defective WZ Al0.83Sc0.17N ([V_cation] = 2.08% of cation sites, [V_N] = 2.08% of N sites, mutually compensating), cell relaxed to zero stress, single Al39Sc8N47 SQS, all units switched together via the layered hexagonal phase / HSE06 on r²SCAN+rVV10 geometries (remark: not checked against measurements) / ferroelectric switching barrier: 116.4 meV per formula unit
polar Pca2₁ ZrO2 containing Ba on 6.25% of cation sites together with compensating O-site vacancies on 3.12% of O sites, 0 GPa, one Zr30Ba2O62 quasirandom supercell, lowest of the unconstrained ferroelectric switching paths found, 32 formula units / HSE06 on r²SCAN+rVV10 geometries (remark: not checked against measurements) / ferroelectric switching barrier: 31.6 meV per formula unit
wz-ZnO with Mg on 50% of all cation sites, added plane by plane to adjacent (0001) layers, Zn24Mg24O48 cell at zero stress, uniform ferroelectric switching through the h-BN-like structure / HSE06 on r²SCAN+rVV10 geometries (remark: not checked against measurements) / ferroelectric switching barrier: 46.4 meV per formula unit
(Mg, Si)-codoped w-AlN with Mg on 25% and Si on 25% of cation sites, 0 GPa, one Al24Mg12Si12N48 quasirandom supercell, lowest of the unconstrained ferroelectric switching paths found, 48 formula units / DFT-PBEsol (remark: not checked against measurements) / ferroelectric switching barrier: 91.8 meV per formula unit
Hf/C co-substituted wurtzite Al0.75Sc0.25N (8.33% of cation sites Hf, 8.33% of anion sites C), cell relaxed to zero stress, single Al32Sc12Hf4C4N44 SQS, all units switched together via the layered hexagonal phase / DFT (LDA) (remark: not checked against measurements) / ferroelectric switching barrier: 59.4 meV per formula unit / energy of the polarization-reversed state with respect to the starting state, for a fixed dopant arrangement: 17.9 meV per formula unit / half the switched polarization along c: 99.9 μC cm⁻²
wurtzite-phase ZnO, (0001) layer, 0% biaxial strain, lowest polarization-inversion path found with no constraint on the path, 48 formula units / DFT (LDA) (remark: not checked against measurements) / ferroelectric switching barrier: 69.4 meV per formula unit
polar orthorhombic (Pca21) HfO2 with Al on 6.25% of the cation sites and compensating vacancies on 1.56% of the O sites, (001) film at -1% biaxial strain, one quasi-random Hf30Al2O63 cell, lowest unconstrained path found for polarization reversal in 32 formula units / HSE06 on r²SCAN+rVV10 geometries (remark: not checked against measurements; the path passes a structure below both polar states) / ferroelectric switching barrier: 42.3 meV per formula unit
polar orthorhombic (Pca21) HfO2 with Lu on 3.12% of the cation sites and Nb on 3.12% of the cation sites, stress-free, one quasi-random Hf30LuNbO64 cell, uniform polarization reversal with oxygen crossing the cation planes, through Pbcm / r²SCAN+rVV10 (remark: not checked against measurements) / ferroelectric switching barrier: 163.8 meV per formula unit / energy of the polarization-reversed state with respect to the starting state, for a fixed dopant arrangement: 0.3 meV per formula unit / half the switched polarization along c: 68.1 μC cm⁻²
Gd-substituted wurtzite GaN (8.33% cation-site substitution), film orientation (0001), biaxial strain -1%, one Ga44Gd4N48 SQS, switching path: uniform, via layered hexagonal / HSE06 on r²SCAN+rVV10 geometries (remark: not checked against measurements) / ferroelectric switching barrier: 551.2 meV per formula unit
polar orthorhombic (space group No. 29) Hf0.5Zr0.5O2 co-substituted with Al (3.12% of cation sites) and Ga (3.12% of cation sites) plus compensating O-site vacancies (1.56% of O sites), no applied stress, one quasirandom Hf15Zr15AlGaO63 supercell, single-domain homogeneous reversal, Pbcm-mediated, O crossing from one side of the cation planes to the other / DFT-r2SCAN (remark: not checked against measurements) / ferroelectric switching barrier: 150.4 meV per formula unit / energy of the polarization-reversed state with respect to the starting state, for a fixed dopant arrangement: 7.6 meV per formula unit / half the switched polarization along c: 73.2 μC cm⁻²
orthorhombic Pca2_1 HfO2:Y (6.25% of cation sites) with compensating vacancies on 1.56% and additional uncompensated vacancies on 1.56% of the O sites, 0 GPa, one Hf30Y2O62 quasirandom supercell, spatially uniform +P to −P switching, tetragonal pathway / DFT (LDA) (remark: not checked against measurements) / ferroelectric switching barrier: 65.7 meV per formula unit / energy of the polarization-reversed state with respect to the starting state, for a fixed dopant arrangement: 25.0 meV per formula unit / half the switched polarization along c: 52.0 μC cm⁻²
polar orthorhombic (Pca21) HfO2 with Y on 6.25% of the cation sites and Nb on 6.25% of the cation sites, stress-free, one quasi-random Hf28Y2Nb2O64 cell, lowest unconstrained path found for polarization reversal in 32 formula units / DFT-PBEsol (remark: not checked against measurements) / ferroelectric switching barrier: 55.6 meV per formula unit